Calculated properties

Crystal	Symmetry	Functional	Calculated photodiode band gap [eV]
monoclinic KSbP2S6	P2_1	HSE06, with r²SCAN's spin-orbit correction	3.03